Computed values

Sr2PdLiAs2 (Amm2) by MACE-MPA-0 (machine-learned potential) → mean atomic volume 23.9 Å³/atom
Li2InNiF8 (Cmmm) by r2SCAN meta-GGA → mean atomic volume 11.0 Å³/atom
La3Rh2NiSn3 (P-62m) by MACE-MPA-0 (machine-learned potential) → mean atomic volume 22.9 Å³/atom
Cd8Pb (I4/mmm) by HSE06 hybrid DFT → mean atomic volume 23.5 Å³/atom